First-principles data

Hf14ZrTaO32 [#1] / r2SCAN meta-GGA (remark: the magnetic order is undecided) / maximum magnetic moment on an individual atom: 0.34 μ_B / saturation magnetic polarisation Js: 0.02 T / energy of the lowest non-ferromagnetic order relative to the ferromagnetic state: -1 meV per magnetic atom